V2AlC(0001) on a FeGa3(111) substrate; r2SCAN+rVV10 (remark: this method failed a lab check: work of separation); work of interfacial separation: 3.96 J m⁻²
crystalline Ti gate electrode on a-HfSiO4, interfacial oxygen 7 nm⁻²; r2SCAN (remark: a learned potential made the glass; this method failed its lab check); effective work function: 4.211 eV
Ir4Si5(001) on a Ge(111) substrate; r2SCAN+rVV10; shortest distance across the interface: 2.36 Å; interface dipole potential step ΔV: -0.53 eV
H-terminated diamond(110) with an YCu2 overlayer; r2SCAN; specific interfacial energy: 0.34 J m⁻²
Ba0.5Sr0.5Hf0.75Sn0.25O3/Sr0.5Ba0.5HfO3 heterojunction (substrate: Sr0.5Ba0.5HfO3(001)); a dielectric-dependent hybrid+SOC; valence band offset Ev(Ba0.5Sr0.5Hf0.75Sn0.25O3) − Ev(Ba0.5Sr0.5HfO3): -0.062 eV; calculated bandgap of Ba0.5Sr0.5Hf0.75Sn0.25O3: 6.394 eV; calculated bandgap of Sr0.5Ba0.5HfO3: 6.000 eV
Fe3Si on 4H-SiC(0001); r2SCAN with HSE06 band edges (remark: this method failed its lab check); barrier height ΦBn: 1.15 eV; barrier height ΦBp: 1.98 eV
GaAs/Zn0.9375Hg0.0625Se heterojunction (substrate: GaAs(110)); HSE06+SOC; valence band offset Ev(GaAs) − Ev(Hg0.0625Zn0.9375Se): 0.809 eV; calculated bandgap of GaAs: 1.304 eV; calculated bandgap of Zn0.9375Hg0.0625Se: 2.078 eV
Pa-3 SrN2O6(100) on P-3m1 Sm2O2S(01-11); r2SCAN+rVV10; work of interfacial separation: 0.49 J m⁻²; shortest distance across the interface: 2.49 Å; interface dipole potential step ΔV: 0.67 eV
In0.4375Ga0.5625As/In0.875Ga0.125As0.375P0.625 on InP(001); HSE06+SOC; conduction band offset Ec(In0.875Ga0.125As0.375P0.625) − Ec(In0.4375Ga0.5625As): 0.109 eV; valence band offset Ev(In0.4375Ga0.5625As) − Ev(In0.875Ga0.125As0.375P0.625): 0.248 eV; calculated bandgap of In0.4375Ga0.5625As: 0.627 eV; calculated bandgap of In0.875Ga0.125As0.375P0.625: 0.985 eV
substitutional Al at the SiO2/Si(110) interface, Si site, graded interface model, 1.59×10¹⁴ atoms/cm²; HSE06 (remark: a nearly equal site gives another shift; includes band bending; an idealized interface; this method failed its lab check); ΔV_dopant (electron energy, SiO2 − Si): 0.35 eV
tetragonal HfO2(101) deposited on Ge2Sb2Te5(0001); r2SCAN+rVV10 with HSE06 band edges; valence band offset Ev(HfO2) − Ev(Ge2Sb2Te5): -3.38 eV; conduction band offset Ec(HfO2) − Ec(Ge2Sb2Te5): 2.59 eV
Si(001) with a HfSn overlayer; r2SCAN; specific interfacial energy: 0.50 J m⁻²
hexagonal CdS(11-20) on a ZnCN2(110) substrate; r2SCAN+rVV10; work of interfacial separation: 0.55 J m⁻²; shortest distance across the interface: 2.32 Å; interface dipole potential step ΔV: -0.05 eV
ZnS(110) with a C49-TiSi2 overlayer; r2SCAN with HSE06 band edges (remark: this method failed a lab check: a barrier's change between two contacts on one III–V crystal; this method failed a lab check: a barrier's change between two nitrides or other such compounds on Si or Ge); barrier height ΦBn: 1.29 eV; barrier height ΦBp: 2.07 eV
Se_P at the Au(001)/InP(001) interface, 1.43×10¹⁴ atoms/cm²; HSE06 (remark: a lone dopant may differ; an idealized interface; the same calculation in r2SCAN failed its lab check on Si and Ge); change in electron barrier height upon doping: -0.33 eV
SnO2(100) deposited on InGaP2(100) [zincblende (110)]; r2SCAN+rVV10 with HSE06 band edges; valence band offset Ev(SnO2) − Ev(InGaP2): -3.02 eV; conduction band offset Ec(SnO2) − Ec(InGaP2): -1.95 eV
Zr3V gate electrode on a-HfO2; r2SCAN (remark: a learned potential made the glass; this method failed a lab check: effective work function on HfO₂); effective work function: 3.438 eV
PtCoO2(01-12) on a CoAsS(120) substrate; r2SCAN+rVV10; shortest distance across the interface: 1.99 Å; interface dipole potential step ΔV: 0.29 eV
crystalline HfYN2 gate electrode on a-HfO2, interfacial oxygen 7 nm⁻²; r2SCAN (remark: a learned potential made the glass); vacuum WF of the gate electrode with the dielectric removed: 4.702 eV
Al3Sc(111) bonded to Ta2B(101) (CuAl2 type); r2SCAN+rVV10 (remark: this method failed its lab check); work of separation (WoS): 3.63 J m⁻²; work of adhesion Wad (at most 2γ_metal): 3.00 J m⁻²; contact angle: 0 degrees
amorphous Sr0.7La0.3O0.7N0.3 on monolayer WS2; dielectric-dependent PBE0 (remark: a learned potential made the glass; this method failed its lab check); calculated insulator bandgap Eg: 1.981 eV
CaAl4O7(100) deposited on Bi2TeO6(110); r2SCAN+rVV10 with HSE06 band edges; valence band offset Ev(CaAl4O7) − Ev(Bi2TeO6): -0.63 eV; conduction band offset Ec(CaAl4O7) − Ec(Bi2TeO6): 2.28 eV
Bi(0001) bonded to Nb2O5(111) (B-type pentoxide type); r2SCAN+rVV10 with HSE06 band edges; barrier height ΦBn: 0.56 eV
TiTe2(0001) on a Mg4Ta2O9(0001) substrate; r2SCAN+rVV10; shortest distance across the interface: 3.05 Å; interface dipole potential step ΔV: -0.01 eV